First-principles data

ScTi2VO6 (R3, No. 146), 88% unlike-species pairs, R3 ordering by DFT (PBEsol) → density of states within about 0.4 eV of the Fermi level 0.484 states/eV per atom, spin polarisation near the Fermi level -6.80 %, largest spin moment on one atom 1.862 μB
C18H12CuS12 (P-1, No. 2), under biaxial strain of +1.5% in the (010) plane, other dimensions fixed by r²SCAN+rVV10 → density of states within about 0.4 eV of the Fermi level 0.140 states/eV per atom, energy relative to the unstrained cell 1.129 meV/atom, mean in-plane stress, positive in tension 0.858 GPa
LiTaO2 (P3m1, No. 156), 25% unlike-species pairs, P3m1 ordering by DFT (PBEsol) → density of states within about 0.4 eV of the Fermi level 0.283 states/eV per atom, energy relative to the P63/mmc order 572.0 meV/atom
TiPt3S3Te4Se (Cm, No. 8), under biaxial strain of +2.4% in the (100) plane, other dimensions fixed by r²SCAN+D3(BJ) → density of states within about 0.4 eV of the Fermi level 0.274 states/eV per atom, energy relative to the unstrained cell 13.08 meV/atom, mean in-plane stress, positive in tension 3.725 GPa
PdPt3Sn8 (Pm-3m, No. 221) by AM05 (remark: doubtful) → density of states within about 0.4 eV of the Fermi level 0.421 states/eV per atom
HfVSn2S8 (P3m1, No. 156), under biaxial strain of +1% in the (0001) plane, other dimensions fixed by rev-vdW-DF2 → density of states within about 0.4 eV of the Fermi level 0.264 states/eV per atom, spin polarisation near the Fermi level 77.75 %, largest spin moment on one atom 1.207 μB, energy relative to the unstrained cell 1.960 meV/atom, mean in-plane stress, positive in tension 1.485 GPa
Nb11Mo (Immm, No. 71), lattice parameters set to V11Mo values by HSE12s (remark: doubtful: it relaxed to a cell whose proportions differ from the given one's by over 8%) → density of states within about 0.4 eV of the Fermi level 0.674 states/eV per atom
Ca2PtRhSi2 (P21/m, No. 11), (001) plane strained biaxially by +1.5% by AM05 → density of states within about 0.4 eV of the Fermi level 0.572 states/eV per atom